Calculated properties

BaNi₃Si (P4/nmm) by SevenNet-0 (machine-learned potential) → E_f -0.22 eV atom⁻¹
Ti₄CoCu₃ (I4mm) by HSE06 → E_f -0.03 eV atom⁻¹
Pt₂Ge (P6₃/mmc) by MS2 (remark: doubtful: it includes the strain energy of another functional's geometry) → E_f -0.25 eV atom⁻¹
CrIr₄Rh₂Pd (P4̄m2) by PET-OMat-S (machine-learned potential) → E_f -0.07 eV atom⁻¹
TiSn₃S₇Se (R3m) by LAK (remark: doubtful: it includes the strain energy of another functional's geometry) → E_f -0.69 eV atom⁻¹
LaAuZn (Pnma) by HSE06 → E_f -0.70 eV atom⁻¹
CuGeSiP₃ (Cm), Cm order with 57% unlike pairs by PET-MAD-S 1.6 (machine-learned potential) → E_f -0.16 eV atom⁻¹
Sr₃NiO₄ (R3̄c) by PBEsol → E_f -2.29 eV atom⁻¹